DFT results

TiNbSnS6 (P-31c) by rev-vdW-DF2 → volume 20.9 Å³/atom
Cd2Bi2O7 (C2/m) by DFT-PBEsol → volume 16.6 Å³/atom